DFT results

[r²SCAN-D4//ωB97X-D3(BJ)] gas-phase TiHF3 fragmenting into TiF3 and atomic hydrogen (remark: not checked against measurements): bond dissociation energy at 0 K = 2.52 eV
[DFT (r2SCAN)] Σ37 (610)[001] symmetric tilt grain boundary in rock-salt MgO (remark: from thin grains and few k-points, so it can be tenths of an eV off): highest occupied level minus bulk valence band maximum = 0.05 eV, lowest unoccupied level relative to the bulk conduction band minimum = -1.54 eV
[transition-state theory on optB88-vdW//r²SCAN+rVV10] NH2/OH/NH-terminated amorphous Si2N2O (1.7, 3.4 and 3.4 groups/nm², respectively), reaction NH2* + aniline → NHPh* + NH3, surface cell area 1.18 nm², p = 10 Pa (remark: r2SCAN+rVV10 missed its lab check on sticking probabilities; a lower path may exist; its edge-sharing tetrahedra may be unusually reactive; one patch of a glass that a learned potential made; the slab has a lower form): activation energy for reaction out of the adsorbed state from the Arrhenius equation at 250 °C = 1.55 eV, log10 of the first-order rate constant for reaction of the adsorbed species, in s⁻¹, at 250 °C = -3.6, log k_b (base 10, backward reaction, s⁻¹) at 250 °C = -2.3, log10 of the reaction probability at 250 °C = -13.0
[DFT (r2SCAN)] Lu3Ni6Si2 in Im-3m, no. 229, after r2SCAN structural relaxation: ⟨v_F⟩ = 2.49 ×10⁵ m/s
[rev-vdW-DF2] Si-terminated tetragonal MoSi2(112) surface with one Si atom at 2.5 Å depth replaced by Mo: z(Mo) − z(top atoms of clean surface) = -2.35 Å, off-site relaxation distance of molybdenum = 0.37 Å, Mo-to-nearest-Mo distance = 2.53 Å, distance between Mo and the closest Si atom = 2.53 Å, atoms-in-molecules (AIM) charge of molybdenum = 0.31 e, largest host-lattice atomic displacement u_max = 0.41 Å
[r²SCAN+rVV10] amorphous SiO2 with 1.4 free OH per nm², ligand transfer O* + Htfac → O-H* + tfac* (tfac = trifluoroacetylacetonate), which hands tfac to a top Si atom (originally bonded to 4 O), 1.45 nm² cell (remark: one patch of a glass that a learned potential made; other bonds change too; the site is in a strained three-membered ring; the surface is metastable, as it has a lower form): product-state length of the new O-Si bond = 1.65 Å, product-state length of the new H-O bond = 0.97 Å
[DFT (PBEsol)] Cl at the [-111] Σ13 (431) symmetric tilt grain boundary in bcc Mo, Γ = 1/1.01 atoms/nm² (remark: only its sign in r2SCAN was checked against measurements): Rice-Wang ΔW_sep per solute, no solute migration to a better surface site after cleavage (< 0 embrittling) = -4.12 eV
[HSE06 on r²SCAN geometries] amorphous In-Ga-Zn oxide (In:Ga:Zn = 3:2:1), Ga atom (neighbours O at 1.79, 1.83 and 1.87 Å; nearest metal Ga at 2.73 Å; 1.84 Å from the defect) with the most spin in its sphere at an O vacancy (charge +1; the missing O was bonded to 2 In and 2 Ga; nearest metals Ga at 1.8 Å, Ga at 1.9 Å, In at 2.2 Å, In at 2.4 Å and Ga at 3.5 Å) (remark: not checked against measurements; a learned potential made the glass; this method's Ga and In couplings were 30 to 70% too small in two measured radicals; the isotropic part lacks core polarization; this form is never the stable one in HSE06): a_iso for ⁶⁹Ga = 770 MHz, principal ⁶⁹Ga hyperfine coupling constant of smallest magnitude = 708 MHz, intermediate-magnitude ⁶⁹Ga A-tensor principal component = 715 MHz, ⁶⁹Ga hyperfine coupling A_zz (largest-magnitude principal value) = 886 MHz
[ωB97M-V/SMD//B3LYP-D4] the second intermediate in the aqueous cleavage of the Ga-O bond of Ga(OH)2(H2O)-OSi(OH)3 (a cluster model of a silicate of Ga) by F⁻, 3 further explicit waters, etchant at 1 mol/L, a path on which the metal first binds the new group; at this point: with the bond whole and a new group other than water on the metal: Ga(central)–O(leaving) Wiberg index = 0.23, IAO atomic charge at the Ga centre = 1.34 e, IAO charge on the leaving O = -0.86 e, WBI of the newly formed Ga–F bond = 0.49
[r²SCAN+rVV10] acetic acid adsorbed on Si0.5Ge0.5(100), with OH on each dimer's Si and H on its Ge, on alternate sides of the row, molecular adsorption, coverage 0.82 nm⁻² (remark: not checked against measurements; one random arrangement of the alloy; at best metastable, as a reacted form is lower in r2SCAN+rVV10): adsorption energy, defined as E(adsorbate/surface) − E(surface) − E(free adsorbate) = -0.92 eV
[r²SCAN+rVV10//rev-vdW-DF2] *CH2CCCHCHC → *CHCCCHCHC + *H over Rh(211) (remark: the same calculation in rev-vdW-DF2 missed its lab check; the slab's lower magnetic state isn't used): forward barrier E_a,fwd, referenced to the adsorbed reactant = 0.69 eV
[PBEsol ΔSCF on HSE06 geometries] nitrided SiO2 on the polar faces of 4H-SiC, C atom (bonded to 4 Si at 1.87 to 1.91 Å; 4.9 Å from the defect's centre; 3.8 Å into the 4H-SiC from the interface at the Si face (0001) of 4H-SiC) at interstitial H (charge -1; 7.1 Å into the 4H-SiC from the interface at the C face (000-1) of 4H-SiC) in a stack (remark: atoms' shifts narrowly missed their lab check; one small model of the interface): ΔE_B(C 1s) relative to the same atom in the defect-free system = -0.28 eV, C 1s binding-energy shift excluding final-state screening, vs. the same atom with no defect = -0.29 eV, final-state (screening) contribution to the C 1s binding energy shift relative to the same atom in the defect-free structure = 0.01 eV
[DFT (r2SCAN)] gallium arsenide (GaAs), diffusion of Ga-site Zr via Ga vacancies, path: the lowest for long-range travel, charge -2 (remark: a rival form or path lies close; this method missed its lab check): volume of migration, defined as +∂E_m/∂p = 8.6 Å^3, rate of change of the diffusion barrier with equibiaxial tensile strain in the (001) plane, lowest value over orientations = -89 meV/%, strain derivative of the migration barrier for biaxial strain in the (001) plane (tensile positive), maximum over orientations = 4 meV/%, (∂E_m/∂ε)_min over orientations, uniaxial stress along [110], tension positive = -57 meV/%, maximum strain derivative of the migration barrier over orientations, uniaxial stress along [110] (tensile strain positive) = 28 meV/%
[HSE06 + Boltzmann transport with a constant mean free path] Ca2Pt2Ge in C2/c, no. 15, r²SCAN geometry, b < c < a setting (remark: the same calculation in r2SCAN missed its lab check; the mean Hall coefficient's sign depends on the scattering that is assumed; so anisotropic that a polycrystal's value can lie far from the mean): low-field ordinary Hall constant at 295 K, averaged over field directions (positive if hole-like) = -0.380 ×10⁻¹⁰ m³/C
[r²SCAN+rVV10//rev-vdW-DF2] elementary step AlBrI2* + * → AlBrI* + I* on Al3Ti(110) with Al termination (remark: the same calculation in rev-vdW-DF2 missed its lab check): forward barrier E_a,fwd, referenced to the adsorbed reactant = 0.03 eV, E_TS − E(gas-phase reactant) = -2.39 eV
[r²SCAN + T-matrix and Boltzmann transport] indium gallium zinc oxide (ZnInGaO4) in R3m, no. 160, substitutional Y impurity at the Ga site, ordered supercell, charge state 0, isotropic average (remark: this method missed its lab check; the real, disordered material conducts heat much less well): phonon thermal conductivity at 300 K and a defect density of 1 × 10¹⁷ cm⁻³ = 24.8 W/mK, lattice thermal conductivity κ_L (300 K, 1e18 defects/cm³) = 24.7 W/mK, lattice heat conductivity for 1 × 10¹⁹ defects per cubic centimeter at 300 K = 24.4 W/mK, phonon thermal conductivity at 300 K and a defect density of 1 × 10²⁰ cm⁻³ = 22.3 W/mK, lattice thermal conductivity at 300 K for a defect concentration of 1 × 10²¹ cm⁻³ = 16.0 W/mK